r2SCAN gives cubic Al6GaBN8 [#216] a lattice constant a of 8.609 Å. r2SCAN gives strontium substituting for tantalum (Sr_{Ta}) in trigonal TaSi2 (tantalum disilicide) [#153] (on 1 of 9 sublattice sites) a lattice constant a of 4.838 Å, a lattice constant c of 6.702 Å, a mean distance from the doped site to its 10 nearest neighbours of 2.851 Å and a change in volume per atom of 4.685 %. r2SCAN predicts that Ga2AlAsSb2 [Pm] has a lattice constant a of 7.345 Å, a lattice constant b of 4.238 Å and a lattice constant c of 10.36 Å. r2SCAN+rVV10 gives sulfur substituting for oxygen (S_{O}) (site 4 of 6) in triclinic P2WO8 [#2] (on 1 of 32 sublattice sites) a lattice constant a of 5.138 Å, a lattice constant b of 6.986 Å, a lattice constant c of 8.415 Å, a mean distance from the doped site to its 2 nearest neighbours of 2.031 Å and a change in volume per atom of 7.082 %. r2SCAN gives Re substituting for Si in 2H-SiC [P63mc] (1 in 36) a lattice constant a of 3.086 Å, a lattice constant c of 5.058 Å, a mean distance from the doped site to its 4 nearest neighbours of 2.006 Å and a change in volume per atom of 0.892 %. r2SCAN gives trigonal AlGa3PAs3 [#156] a lattice constant a of 3.960 Å and a lattice constant c of 13.05 Å. r2SCAN gives WPt2Al4 [C2/m] a lattice constant a of 7.411 Å, a lattice constant b of 4.278 Å, a lattice constant c of 7.325 Å, a density of 10.36 g/cm³, a mean distance to the nearest neighbour of 2.539 Å and a mean distance from W to its 14 nearest neighbours of 2.823 Å. r2SCAN predicts that cobalt substituting for gallium (Co_{Ga}) in spinel zinc gallium oxide [#227] (on 1 of 8 sublattice sites) has a lattice constant a of 8.295 Å, a mean distance from the doped site to its 6 nearest neighbours of 1.934 Å and a change in volume per atom of -1.176 %. r2SCAN predicts that selenium substituting for tellurium (Se_{Te}) in rhombohedral Ag3BaTe3 [#148] (on 1 of 12 sublattice sites) has a lattice constant a of 7.958 Å, a lattice constant c of 24.18 Å, a mean distance from the doped site to its 4 nearest neighbours of 2.730 Å and a change in volume per atom of -1.275 %. r2SCAN gives tellurium substituting for sulfur (Te_{S}) (next to 1 Cu, 1 Mn and 2 Zr) in orthorhombic ZrMnCuS4 [#74] (on 1 of 16 sublattice sites) a lattice constant a of 7.335 Å, a lattice constant b of 7.359 Å, a lattice constant c of 10.23 Å, a mean distance from the doped site to its 4 nearest neighbours of 2.758 Å and a change in volume per atom of 2.667 %. r2SCAN gives orthorhombic Al3ZnSc2 [#25] a lattice constant a of 3.195 Å, a lattice constant b of 4.418 Å and a lattice constant c of 7.626 Å. r2SCAN predicts that germanium substituting for silicon (Ge_{Si}) in hexagonal AuLuSi [#187] (on 1 of 8 sublattice sites) has a lattice constant a of 4.292 Å, a lattice constant c of 7.182 Å, a mean distance from the doped site to its 3 nearest neighbours of 2.600 Å and a change in volume per atom of 0.560 %.